compound  space group  case  functional  formation energy [eV/atom]
NbMoB4  P6/mmm, no. 191  SL with (m, n) = (1, 1)  PET-OMAD-S (machine-learned potential)  -0.55
NbMoCN  P-3m1, no. 164  SL with (m, n) = (2, 2)  PET-OMat-S (machine-learned potential)  -0.47